DFT results

amorphous SiN:H containing 20 at.% hydrogen (modeled as Si$_{44}$N$_{62}$H$_{26}$), reaction Si-N + NH3 → Si-NH2 + H-N of one molecule with one Si-N bond, for a single 1.78 Å bond selected for its low transition-state energy, attacked Si coordinated by 1 H and 3 N, leaving N by 3 Si at 107° and 120° to that bond by r²SCAN+rVV10 (remark: the glass is a bond-switching model) -> ZPE(pre-reaction complex) − ZPE(free molecule) − ZPE(empty glass) 0.13 eV, ZPE correction to the reaction energy (from the gas-phase molecule and pristine glass) 0.09 eV
glassy SrTiO$_{3}$, reaction Sr-O + H2O → Sr-OH + H-O of one molecule with one Sr-O bond, for cleavage of one typical Sr–O bond of length 2.59 Å, Sr center bound to 7 O, departing O bound to 1 Ti and 3 Sr, angles at O of 89°, 97° and 110° to the bond by r²SCAN+rVV10 (remark: a learned potential made the glass; other bonds change too) -> ZPE(pre-reaction complex) − ZPE(free molecule) − ZPE(empty glass) 0.13 eV
glassy SiO$_{2}$, reaction Si-O + H2S → Si-SH + H-O of one molecule with one Si-O bond, attack on Si bonded to 4 O, cleaving one typical 1.62 Å bond to O that bridges 2 Si at 128° by r²SCAN+rVV10 (remark: a learned potential made the glass) -> ZPE(pre-reaction complex) − ZPE(free molecule) − ZPE(empty glass) 0.11 eV, ZPE(TS) − ZPE(free gas) − ZPE(empty glass) 0.01 eV, ZPE correction to the reaction energy (from the gas-phase molecule and pristine glass) 0.16 eV
amorphous phosphosilicate with a 1:8 phosphorus-to-silicon atom ratio (represented by Si$_{32}$P$_{4}$O$_{74}$), reaction Si-O + HBr → Si-Br + H-O of one molecule with one Si-O bond, attack on Si bonded to 4 O, cleaving one typical 1.61 Å bond to O that bridges 2 Si at 162° by r²SCAN+rVV10 (remark: the glass is a bond-switching model) -> ZPE(pre-reaction complex) − ZPE(free molecule) − ZPE(empty glass) 0.04 eV
hydrogenated amorphous silicon carbon nitride (SiCN:H) with 39 at.% H (model composition Si$_{36}$N$_{22}$C$_{28}$H$_{54}$), reaction Si-CH3 + CH3OH → Si-OCH3 + CH4 of one molecule with one Si-CH3 bond, at one representative 1.87 Å Si–C bond, attacked Si coordinated by 1 H and 3 C, leaving C by 3 H and 1 Si at 105°, 113° and 114° to that bond by r²SCAN+rVV10 (remark: the glass is a bond-switching model) -> ZPE(pre-reaction complex) − ZPE(free molecule) − ZPE(empty glass) 0.06 eV, ZPE(TS) − ZPE(free gas) − ZPE(empty glass) -0.08 eV, zero-point energy correction to the energy of reaction (from the gas-phase molecule and the empty glass, with the by-product released as free gas) -0.03 eV
borosilicate glass with four B to 15 Si (modelled as Si30B8O72), reaction B-O + H2O → B-OH + H-O of one molecule with one B-O bond, at one 1.36 Å bond picked as typical, with the attacked B bonded to 3 O, and the leaving O to 1 B and 1 Si at an angle of 150° to the bond by r²SCAN+rVV10 (remark: the glass is a bond-switching model) -> ZPE(pre-reaction complex) − ZPE(free molecule) − ZPE(empty glass) 0.12 eV, ZPE(TS) − ZPE(free gas) − ZPE(empty glass) -0.01 eV, ZPE correction to the reaction energy (from the gas-phase molecule and pristine glass) 0.12 eV
SiN:H (Si-rich, amorphous, H content 13 at.%, model Si$_{52}$N$_{56}$H$_{16}$), reaction Si-H + HF → Si-F + H2 of one molecule with one Si-H bond, at one 1.49 Å bond picked for a low transition state, with the attacked Si bonded to 1 H, 2 N and 1 Si, and the leaving H to 1 Si by r²SCAN+rVV10 (remark: the glass is a bond-switching model) -> ZPE(pre-reaction complex) − ZPE(free molecule) − ZPE(empty glass) 0.07 eV, ZPE(TS) − ZPE(free gas) − ZPE(empty glass) -0.02 eV, zero-point energy correction to the energy of reaction (from the gas-phase molecule and the empty glass, with the by-product released as free gas) -0.13 eV
fluorosilicate glass (SiOF) with 7% F (modelled as Si36F8O68), reaction Si-F + HBr → Si-Br + HF of one molecule with one Si-F bond, at one 1.59 Å bond picked for a low transition state, with the attacked Si bonded to 1 F and 3 O, and the leaving F to 1 Si by r²SCAN+rVV10 (remark: the glass is a bond-switching model) -> ZPE(pre-reaction complex) − ZPE(free molecule) − ZPE(empty glass) 0.04 eV, ZPE(TS) − ZPE(free gas) − ZPE(empty glass) 0.02 eV, zero-point energy correction to the energy of reaction (from the gas-phase molecule and the empty glass, with the by-product released as free gas) 0.04 eV
glassy MgSiO$_{3}$, reaction Si-O + NH3 → Si-NH2 + H-O of one molecule with one Si-O bond, one site chosen for a low-lying TS, bond length 1.65 Å, attacked Si neighbors: 4 O, leaving O neighbors: 1 Si + 2 Mg, angles to the bond: 93°, 113° by r²SCAN+rVV10 (remark: a learned potential made the glass; other bonds change too) -> ZPE(pre-reaction complex) − ZPE(free molecule) − ZPE(empty glass) 0.13 eV, ZPE correction to the reaction energy (from the gas-phase molecule and pristine glass) 0.10 eV
low-k organosilicate glass (SiCOH) with a 2:3 CH3:Si ratio (Si$_{27}$C$_{18}$O$_{45}$H$_{54}$ supercell), reaction Si-O + H2O → Si-OH + H-O of one molecule with one Si-O bond, attack on Si bonded to 4 O, cleaving one typical 1.61 Å bond to O that bridges 2 Si at 145° by r²SCAN+rVV10 (remark: the glass is a bond-switching model) -> ZPE(pre-reaction complex) − ZPE(free molecule) − ZPE(empty glass) 0.08 eV, ZPE(TS) − ZPE(free gas) − ZPE(empty glass) 0.02 eV, ZPE correction to the reaction energy (from the gas-phase molecule and pristine glass) 0.10 eV
organosilicate glass (SiCOH) with CH2 as a quarter of its bridges (modelled as Si32C16O48H32), reaction Si-C + HCl → Si-Cl + H-C of one molecule with one Si-C bond, at one 1.87 Å bond picked for a low transition state, with the attacked Si bonded to 2 O and 2 C, and the leaving C to 2 H and 2 Si at angles of 108°, 108° and 120° to the bond by r²SCAN+rVV10 (remark: the glass is a bond-switching model) -> ZPE(pre-reaction complex) − ZPE(free molecule) − ZPE(empty glass) 0.06 eV, ZPE(TS) − ZPE(free gas) − ZPE(empty glass) 0.09 eV, ZPE correction to the reaction energy (from the gas-phase molecule and pristine glass) 0.18 eV
amorphous SiO2 with one OH group to six Si (modelled as Si36O75H6), reaction Si-O + HCl → Si-Cl + H-O of one molecule with one Si-O bond, at one 1.6 Å bond picked as typical, with the attacked Si bonded to 4 O, and the leaving O to 2 Si at an angle of 150° to the bond by r²SCAN+rVV10 (remark: the glass is a bond-switching model) -> ZPE(pre-reaction complex) − ZPE(free molecule) − ZPE(empty glass) 0.05 eV, ZPE(TS) − ZPE(free gas) − ZPE(empty glass) 0.11 eV, ZPE correction to the reaction energy (from the gas-phase molecule and pristine glass) 0.13 eV
amorphous SiOC (9 at.% C, no H, modeled as Si$_{42}$C$_{10}$O$_{64}$), reaction Si-C + H2O → Si-OH + H-C of one molecule with one Si-C bond, at one bond of length 1.94 Å chosen for a low saddle-point energy, nearest neighbours 3 O and 1 C for the attacked Si and 4 Si for the leaving C (at 106°, 110° and 114° relative to the bond) by r²SCAN+rVV10 (remark: the glass is a bond-switching model) -> ZPE(pre-reaction complex) − ZPE(free molecule) − ZPE(empty glass) 0.08 eV, ZPE(TS) − ZPE(free gas) − ZPE(empty glass) 0.08 eV, ZPE correction to the reaction energy (from the gas-phase molecule and pristine glass) 0.12 eV
a-Si:H with 10 at.% H (H$_{12}$Si$_{108}$ model), reaction Si-H + HF → Si-F + H2 of one molecule with one Si-H bond, for a typical Si–H bond of 1.5 Å, d(Si–H) = 1.50 Å and d(Si–Si) = 2.30, 2.30, 2.36 Å at the attacked Si, departing H coordinated to 1 Si by r²SCAN+rVV10 (remark: a learned potential made the glass; some cells of the glass have a lower form) -> ZPE(pre-reaction complex) − ZPE(free molecule) − ZPE(empty glass) 0.03 eV, ZPE(TS) − ZPE(free gas) − ZPE(empty glass) -0.04 eV, zero-point energy correction to the energy of reaction (from the gas-phase molecule and the empty glass, with the by-product released as free gas) -0.12 eV
glassy MgAl$_{2}$O$_{4}$, reaction Mg-O + H2O → Mg-OH + H-O of one molecule with one Mg-O bond, for cleavage of one typical Mg–O bond of length 2.08 Å, Mg center bound to 5 O, departing O bound to 1 Al and 3 Mg, angles at O of 89°, 109° and 128° to the bond by r²SCAN+rVV10 (remark: a learned potential made the glass; other bonds change too) -> ZPE(pre-reaction complex) − ZPE(free molecule) − ZPE(empty glass) 0.11 eV, ZPE(TS) − ZPE(free gas) − ZPE(empty glass) 0.00 eV, ZPE correction to the reaction energy (from the gas-phase molecule and pristine glass) 0.16 eV
amorphous GeS2, reaction Ge-S + HF → Ge-F + H-S of one molecule with one Ge-S bond, at one 2.35 Å bond picked for a low transition state, with the attacked Ge bonded to 2 S, and the leaving S to 2 Ge at an angle of 83° to the bond by r²SCAN+rVV10 (remark: a learned potential made the glass) -> ZPE(pre-reaction complex) − ZPE(free molecule) − ZPE(empty glass) 0.05 eV
organosilicate glass (SiCOH) with CH3/Si = 1/3 (Si$_{30}$C$_{10}$O$_{55}$H$_{30}$ model), reaction Si-CH3 + H2O → Si-OH + CH4 of one molecule with one Si-CH3 bond, at one 1.83 Å bond picked as typical, with the attacked Si bonded to O at 1.61, O at 1.63, O at 1.65 and C at 1.83 Å, and the leaving C to 3 H and 1 Si at angles of 110°, 111° and 112° to the bond by r²SCAN+rVV10 (remark: the glass is a bond-switching model) -> ZPE(pre-reaction complex) − ZPE(free molecule) − ZPE(empty glass) 0.06 eV, ZPE(TS) − ZPE(free gas) − ZPE(empty glass) -0.03 eV, zero-point energy correction to the energy of reaction (from the gas-phase molecule and the empty glass, with the by-product released as free gas) 0.01 eV
glassy AlN, reaction Al-N + H2 → Al-H + H-N of one molecule with one Al-N bond, for one 2.04 Å bond chosen for a low-energy transition state, attacked Al bonded to 4 N, leaving N bonded to 4 Al at 87°, 114° and 116° to that bond by r²SCAN+rVV10 (remark: a learned potential made the glass) -> ZPE(pre-reaction complex) − ZPE(free molecule) − ZPE(empty glass) 0.13 eV, ZPE(TS) − ZPE(free gas) − ZPE(empty glass) 0.15 eV, ZPE correction to the reaction energy (from the gas-phase molecule and pristine glass) 0.23 eV
SiBCN (amorphous, 8 at% H, model formula Si$_{28}$B$_{24}$N$_{54}$C$_{8}$H$_{10}$), reaction B-N + H2 → B-H + H-N of one molecule with one B-N bond, at one representative 1.49 Å bond, attacked B coordinated to 2 N and 1 C, leaving N coordinated to 1 B and 2 Si at 104° and 129° to that bond by r²SCAN+rVV10 (remark: the glass is a bond-switching model; this glass's gap and easiest reactions may be those of defects) -> ZPE(pre-reaction complex) − ZPE(free molecule) − ZPE(empty glass) 0.04 eV, ZPE correction to the reaction energy (from the gas-phase molecule and pristine glass) 0.29 eV
glassy Na$_{2}$Si$_{2}$O$_{5}$, reaction Si-O + H2O → Si-OH + H-O of one molecule with one Si-O bond, Si–O scission at a site chosen as representative, 1.58 Å bond, target Si bound to 4 O, leaving-group O shared by 1 Si and 3 Na at 92°, 108° and 132° to the cleaved bond by r²SCAN+rVV10 (remark: a learned potential made the glass; other bonds change too) -> ZPE(pre-reaction complex) − ZPE(free molecule) − ZPE(empty glass) 0.07 eV
glassy Si$_{2}$N$_{2}$O, reaction Si-N + NH3 → Si-NH2 + H-N of one molecule with one Si-N bond, single typical site: bond length 1.72 Å, Si under attack with 4 N neighbors, departing N with 3 Si neighbors and angles to the bond of 118° and 128° by r²SCAN+rVV10 (remark: a learned potential made the glass) -> ZPE(pre-reaction complex) − ZPE(free molecule) − ZPE(empty glass) 0.17 eV
Si$_{40}$C$_{44}$H$_{60}$ model of a-SiC:H at 42 at% H, reaction Si-CH3 + HF → Si-F + CH4 of one molecule with one Si-CH3 bond, for cleavage of one typical Si–C bond of length 1.86 Å, Si center bound to 4 C, departing C bound to 3 H and 1 Si, angles at C of 107°, 113° and 114° to the bond by r²SCAN+rVV10 (remark: the glass is a bond-switching model) -> ZPE(pre-reaction complex) − ZPE(free molecule) − ZPE(empty glass) 0.07 eV, zero-point energy correction to the energy of reaction (from the gas-phase molecule and the empty glass, with the by-product released as free gas) 0.04 eV
glassy TiO$_{2}$, reaction Ti-O + H2O → Ti-OH + H-O of one molecule with one Ti-O bond, breaking one 1.92 Å bond, chosen for its low saddle-point energy, between an attacked Ti with 5 O ligands and a leaving O linking 3 Ti at 105° and 114° to the bond by r²SCAN+rVV10 (remark: a learned potential made the glass; other bonds change too) -> ZPE(pre-reaction complex) − ZPE(free molecule) − ZPE(empty glass) 0.13 eV
organosilicate glass (SiCOH) with CH3/Si = 1 (Si$_{22}$C$_{22}$O$_{33}$H$_{66}$ model), reaction Si-O + H2 → Si-H + H-O of one molecule with one Si-O bond, attack at the Si of one SiO3C1 unit, 1.63 Å bond taken as typical, leaving O shared by 2 Si with a bridging angle of 133° by r²SCAN+rVV10 (remark: the glass is a bond-switching model) -> ZPE(pre-reaction complex) − ZPE(free molecule) − ZPE(empty glass) 0.07 eV, ZPE(TS) − ZPE(free gas) − ZPE(empty glass) 0.11 eV, ZPE correction to the reaction energy (from the gas-phase molecule and pristine glass) 0.24 eV
BPSG with an atomic ratio B:P:Si = 3:2:14 (modeled as Si$_{28}$B$_{6}$P$_{4}$O$_{75}$), reaction B-O + NH3 → B-NH2 + H-O of one molecule with one B-O bond, at a representative 1.37 Å B–O bond, attacked B coordinated by 3 O, leaving O by 1 B and 1 Si, B–O–Si angle 138° by r²SCAN+rVV10 (remark: the glass is a bond-switching model) -> ZPE(pre-reaction complex) − ZPE(free molecule) − ZPE(empty glass) 0.17 eV, ZPE(TS) − ZPE(free gas) − ZPE(empty glass) 0.01 eV, ZPE correction to the reaction energy (from the gas-phase molecule and pristine glass) 0.10 eV